Compound	Symmetry	Case	Method	⁶⁹Ga quadrupole coupling constant [MHz]	Integrated spin magnetization in the atom's Voronoi volume [electrons]
wurtzite GaN	P6₃mc	indium–manganese complex (In(Ga)–Mn(Ga)), charge 0, spin 2, about Cs symmetry, nucleus: Ga with 4 N at 1.94 to 1.95 Å, 3.15 Å from the atom with the most spin, mean of 2 alike	PBEsol on HSE06 geometries	-2.58	0.013